At the rev-vdW-DF2//r²SCAN+rVV10 level, the reaction [C5H4N]* + Ru(PhEt)(Et-chd) → [C5H4N]Ru(PhEt)* + Et-chd (Ru(PhEt)(Et-chd) = (1-ethyl-1,4-cyclohexadiene)(ethylbenzene)ruthenium) at a full inhibitor layer of pyridine (bound by pyridine → C5H4N* + ½ H2; 4.7 per nm²), less one molecule per cell, on bare Cu(111) (1.48 nm² cell) (remark: not checked against measurements) shows a reaction energy from the separated reactants to the separated products of 0.41 eV.
According to rev-vdW-DF2//r²SCAN+rVV10, the reaction Ta(NMe2)5 → Ta(NMe2)4* + NMe2* (Ta(NMe2)5 = pentakis(dimethylamido)tantalum) at a full inhibitor layer of aniline (bound by aniline → C6H6N* + ½ H2; 2.7 per nm²) on bare W(110) (1.48 nm² cell) (remark: not checked against measurements; a product has no bond to the surface, and might desorb) has a final-state energy with products adsorbed, relative to reactants at infinite separation of 0.45 eV.
According to optB88-vdW//r²SCAN+rVV10, the reaction Ru(EtCp)2 → Ru(EtCp)* + EtCp* (Ru(EtCp)2 = bis(ethylcyclopentadienyl)ruthenium) at a full inhibitor layer of trimethoxy(propyl)silane (bound by Si(nPr)(OMe)3 → SiC6H15O3* + ½ H2; 1.4 per nm²), less one molecule per cell, on clean cobalt (0001) surface (surface cell area 1.47 nm²) (remark: not checked against measurements) has a final-state energy with products adsorbed, relative to reactants at infinite separation of -1.82 eV.
According to HSE06-D3(BJ)//r²SCAN+rVV10, the reaction O-H* + SiH3Cl → O-SiH3* + HCl on amorphous HfO2 with 6.7 OH per nm² (1.19 nm² cell) (remark: not checked against measurements; one patch of a glass that a learned potential made; other bonds change too) has a final-state energy with products adsorbed, relative to reactants at infinite separation of -0.53 eV, a reaction energy from the separated reactants to the separated products of -0.16 eV and a ΔE$_{des}$ (gaseous product) of 0.37 eV.
At the rev-vdW-DF2//r²SCAN+rVV10 level, the reaction Ge-H* + MoOCl4 → Ge-MoOCl3* + HCl on Si$_{0.5}$Ge$_{0.5}$(100) with OH on each dimer's Si and H on its Ge, on alternate sides of the row (surface cell area 1.22 nm²) (remark: not checked against measurements; one random arrangement of the alloy) shows a final-state energy with products adsorbed, relative to reactants at infinite separation of -0.87 eV, a reaction energy from the separated reactants to the separated products of -0.87 eV and a ΔE$_{des}$ (gaseous product) of 0.00 eV.
At the rev-vdW-DF2//r²SCAN+rVV10 level, the reaction MoCl5 → MoCl4* + Cl* at a full inhibitor layer of aniline (bound by aniline → C6H6N* + ½ H2; 3.3 per nm²), less one molecule per cell, on bare Ru(10-10) (0.92 nm² cell) (remark: not checked against measurements; its electronic state is in doubt; r2SCAN+rVV10's magnetism here may be an artefact; the inhibitors move aside, over an unknown barrier) shows a final-state energy with products adsorbed, relative to reactants at infinite separation of -2.80 eV.
At the HSE06-D3(BJ)//r²SCAN+rVV10 level, the reaction Mo(C6H6)2 → Mo(C6H6)* + C6H6 on amorphous TiO$_{2}$ surface with an OH density of 4.1 nm⁻² (surface cell area 1.46 nm²) (remark: not checked against measurements; a structure isn't fully relaxed; its electronic state is in doubt; one patch of a glass that a learned potential made) shows a final-state energy with products adsorbed, relative to reactants at infinite separation of -0.76 eV.
At the r²SCAN+rVV10 level, the reaction [C2H3O2]* + Ta(NMe2)5 → NMe2* + [C2H3O2]Ta(NMe2)4* (Ta(NMe2)5 = pentakis(dimethylamido)tantalum) at a full inhibitor layer of acetic acid (bound by AcOH → C2H3O2* + ½ H2; 5.2 per nm²), less one molecule per cell, on bare c-TaN(100) (distorted) (surface cell area 1.54 nm²) (remark: not checked against measurements; other bonds change too; the ideal slab's distortion is peculiar to this cell) shows a final-state energy with products adsorbed, relative to reactants at infinite separation of -0.13 eV.
At the r²SCAN+rVV10 level, the reaction Ru(EtCp)2 → Ru(EtCp)* + EtCp* (Ru(EtCp)2 = bis(ethylcyclopentadienyl)ruthenium) at a full inhibitor layer of (dimethylamino)trimethylsilane (bound by SiMe3(NMe2) → SiC5H14N* + ½ H2; 2.0 per nm²), less one molecule per cell, on clean rhodium (111) surface (surface cell area 0.99 nm²) (remark: not checked against measurements; r2SCAN+rVV10's magnetism here may be an artefact) shows a final-state energy with products adsorbed, relative to reactants at infinite separation of -1.86 eV.
According to rev-vdW-DF2//r²SCAN+rVV10, the reaction O-H* + Ru(EtCp)2 → O-Ru(EtCp)* + EtCpH (Ru(EtCp)2 = bis(ethylcyclopentadienyl)ruthenium) at a full inhibitor layer of butylphosphonic acid (bound by BuPO3H2 + OH* → PC4H10O3* + H2O; 3.4 per nm²), less one molecule per cell, on native oxide of molybdenum, modeled as amorphous MoO$_{3}$ with 4.1 OH per nm² (surface cell area 1.46 nm²) (remark: not checked against measurements; one patch of a glass that a learned potential made; the reference layer relaxed to a lower form) has a reaction energy from the separated reactants to the separated products of 0.95 eV.
According to r²SCAN+rVV10, the reaction [C4H9S]* + RuCpEt(CO)2 → [C4H9S]Ru(C5H5)Et(CO)* + CO (RuCpEt(CO)2 = dicarbonyl(cyclopentadienyl)(ethyl)ruthenium) at a full inhibitor layer of butanethiol (bound by BuSH → C4H9S* + ½ H2; 5.6 per nm²), less one molecule per cell, on clean TiN (100) facet (surface cell area 1.78 nm²) (remark: not checked against measurements; its electronic state is in doubt; other bonds change too; the reference layer relaxed to a lower form) has a final-state energy with products adsorbed, relative to reactants at infinite separation of 1.83 eV.
At the r²SCAN+rVV10 level, the reaction HfCp(NMe2)3 → Hf(NMe2)3* + C5H5* (HfCp(NMe2)3 = (cyclopentadienyl)tris(dimethylamido)hafnium) on clean platinum (111) surface (surface cell area 1.07 nm²) (remark: not checked against measurements; its electronic state is in doubt) shows an energy of the adsorbed products relative to the separated reactants, with surface annealing of -4.31 eV.
At the ωB97M-V//r²SCAN+rVV10 level, the reaction O-H* + MoCl5 → O-MoCl4* + HCl on GaN(0001) with 3/4 ML OH and 1/4 ML H$_{2}$O on the top-layer Ga atoms (surface cell area 1.05 nm²) (remark: not checked against measurements; other bonds change too; the polar slab has an unscreened field; the slab has a lower form) shows a final-state energy with products adsorbed, relative to reactants at infinite separation of -1.27 eV, a reaction energy from the separated reactants to the separated products of -1.09 eV and a ΔE$_{des}$ (gaseous product) of 0.19 eV.
According to ωB97M-V//r²SCAN+rVV10, the reaction [C6H5N]H* + Hf(NMe2)4 → [C6H5N]Hf(NMe2)3* + HNMe2 (Hf(NMe2)4 = tetrakis(dimethylamido)hafnium) at a full inhibitor layer of aniline (bound by aniline → C6H6N* + H*; 1.4 per nm²) on dried amorphous SiO2, with strained, exposed Si and 1.4 free OH per nm² (1.45 nm² cell) (remark: not checked against measurements; one patch of a glass that a learned potential made; the slab has a lower form) has a final-state energy with products adsorbed, relative to reactants at infinite separation of -1.65 eV and a reaction energy from the separated reactants to the separated products of -0.71 eV.
At the r²SCAN+rVV10 level, the reaction N-H* + Hf(NMe2)4 → N-Hf(NMe2)3* + HNMe2 (Hf(NMe2)4 = tetrakis(dimethylamido)hafnium) at a full inhibitor layer of (3-aminopropyl)triethoxysilane (bound by APTES → SiC9H22NO3* + H*; 1.7 per nm²) on amorphous Si$_{3}$N$_{4}$ with surface densities of 4.3 NH$_{2}$ and 4.3 NH per nm² (surface cell area 1.16 nm²) (remark: not checked against measurements; its edge-sharing tetrahedra may be unusually reactive; one patch of a glass that a learned potential made; the reference layer relaxed to a lower form; the slab has a lower form) shows a final-state energy with products adsorbed, relative to reactants at infinite separation of -1.23 eV.
According to optB88-vdW//r²SCAN+rVV10, the reaction Hf(NEtMe)4 → Hf(NEtMe)3* + NEtMe* (Hf(NEtMe)4 = tetrakis(ethylmethylamido)hafnium) on Mo(110), with half a layer of O in threefold hollows (2×1) (1.12 nm² cell) (remark: not checked against measurements) has a final-state energy with products adsorbed, relative to reactants at infinite separation of -2.59 eV.
According to rev-vdW-DF2//r²SCAN+rVV10, the reaction [C2H5S2]* + MoCl5 → Cl* + [C2H5S2]MoCl4 at a full inhibitor layer of 1,2-ethanedithiol (bound by ethanedithiol + OH* → C2H5S2* + H2O; 2.7 per nm²) on amorphous Al2O3 with 7.2 OH per nm² (1.11 nm² cell) (remark: not checked against measurements; one patch of a glass that a learned potential made; the slab has a lower form) has a final-state energy with products adsorbed, relative to reactants at infinite separation of -1.57 eV.
At the HSE06-D3(BJ)//r²SCAN+rVV10 level, the reaction O-H* + Ru(tmm)(CO)3 → O-Ru(CO)3(tmm·H)* (Ru(tmm)(CO)3 = tricarbonyl(trimethylenemethane)ruthenium) on hydroxylated rutile SnO$_{2}$(110) with terminal and bridging OH at 4.7 and 4.7 per nm² respectively (surface cell area 1.29 nm²) (remark: not checked against measurements; other bonds change too; sensitive to the slab's thickness) shows a final-state energy with products adsorbed, relative to reactants at infinite separation of -0.32 eV.
According to HSE06-D3(BJ)//r²SCAN+rVV10, the reaction Mo(CO)5* + H2 → Mo(CO)4(H2)* + CO on wurtzite CoO(0001) with 5.7 bridging OH per nm² (a model of cobalt's native oxide), carrying the product of Mo(CO)6 → Mo(CO)5* + CO (surface cell area 1.40 nm²) (remark: not checked against measurements) has a final-state energy with products adsorbed, relative to reactants at infinite separation of 0.74 eV, a reaction energy from the separated reactants to the separated products of 1.00 eV and a ΔE$_{des}$ (gaseous product) of 0.26 eV.
According to HSE06-D3(BJ)//r²SCAN+rVV10, the reaction RuH(PhEt)* + H2 → RuH2(PhEt·H)* on Si(100)-(2×1), with one H on each dimer atom, carrying the product of Ru(PhEt)(Et-chd) → Ru(PhEt)* + Et-chd (surface cell area 1.18 nm²) (remark: not checked against measurements; the path runs on past a lower product; the precursor's own reaction is doubtful) has a final-state energy with products adsorbed, relative to reactants at infinite separation of 0.94 eV.
According to r²SCAN+rVV10, the reaction O-H* + HfCl4 → O-HfCl3* + HCl at a full inhibitor layer of trimethoxy(propyl)silane (bound by Si(nPr)(OMe)3 + H* → SiC5H13O2* + CH4O; 2.0 per nm²) on W native oxide, modeled as a-WO$_{3}$ with 4.1 OH/nm² (surface cell area 1.46 nm²) (remark: not checked against measurements; one patch of a glass that a learned potential made) has a final-state energy with products adsorbed, relative to reactants at infinite separation of -0.60 eV and a reaction energy from the separated reactants to the separated products of -0.32 eV.
At the HSE06-D3(BJ)//r²SCAN+rVV10 level, the reaction Ge-H* + Hf(NMe2)4 → Ge-Hf(NMe2)3* + HNMe2 (Hf(NMe2)4 = tetrakis(dimethylamido)hafnium) on Ge(100)-(2×1):H with one H per dimer atom (surface cell area 1.28 nm²) (remark: not checked against measurements) shows a final-state energy with products adsorbed, relative to reactants at infinite separation of -1.09 eV, a reaction energy from the separated reactants to the separated products of -0.75 eV and a ΔE$_{des}$ (gaseous product) of 0.33 eV.
At the HSE06-D3(BJ)//r²SCAN+rVV10 level, the reaction Hf(NMe2)4 → Hf(NMe2)3* + NMe2* (Hf(NMe2)4 = tetrakis(dimethylamido)hafnium) at a full inhibitor layer of (dimethylamino)trimethylsilane (bound by SiMe3(NMe2) + H* → SiC3H9* + C2H7N; 2.8 per nm²) on hydroxylated wurtzite ZnO(0001), with 5.6 bridging OH per nm² (1.44 nm² cell) (remark: not checked against measurements; in the adsorbed product the ligand only bridges to the surface; the polar slab has an unscreened field) shows a final-state energy with products adsorbed, relative to reactants at infinite separation of 0.79 eV.
At the ωB97M-V//r²SCAN+rVV10 level, the reaction [C4H9S]* + Zr(NMe2)4 → NMe2* + [C4H9S]Zr(NMe2)3 (Zr(NMe2)4 = tetrakis(dimethylamido)zirconium) at a full inhibitor layer of butanethiol (bound by BuSH + OH* → C4H9S* + H2O; 3.0 per nm²) on m-ZrO$_{2}$(-111) hydroxylated with 4.5 bridging OH nm⁻² (surface cell area 1.33 nm²) (remark: not checked against measurements) shows a reaction energy from the separated reactants to the separated products of 0.84 eV.
At the RPBE//r²SCAN+rVV10 level, the reaction O-H* + RuCp2 → O-Ru(C5H5)* + CpH (RuCp2 = bis(cyclopentadienyl)ruthenium) on disordered RuO2 layer on Ru(0001), with 3.8 OH per nm² (a model of ruthenium's native oxide) (1.57 nm² cell) (remark: not checked against measurements; its electronic state is in doubt; one patch of a glass that a learned potential made) shows a final-state energy with products adsorbed, relative to reactants at infinite separation of 1.44 eV, a reaction energy from the separated reactants to the separated products of 1.49 eV, a net reaction energy with reactants and products at infinite separation and the surface annealed of 0.96 eV and a ΔE$_{des}$ (gaseous product) of 0.05 eV.
At the rev-vdW-DF2//r²SCAN+rVV10 level, the reaction Ru(EtCp)2 → Ru(EtCp)* + EtCp* (Ru(EtCp)2 = bis(ethylcyclopentadienyl)ruthenium) at a full inhibitor layer of (dimethylamino)trimethylsilane (bound by SiMe3(NMe2) → SiC5H14N* + ½ H2; 0.9 per nm²) on bare NiSi(010), in the setting Pnma, whose b is the shortest axis (1.13 nm² cell) (remark: not checked against measurements; the slab has a lower form) shows a final-state energy with products adsorbed, relative to reactants at infinite separation of -1.17 eV.